DFT results

CHC* → CH* + C* on Ru(10-11) was studied in optB88-vdW//rev-vdW-DF2 (remark: the same calculation in rev-vdW-DF2 missed its lab check), where its activation energy from the adsorbed reactant equals 0.58 eV.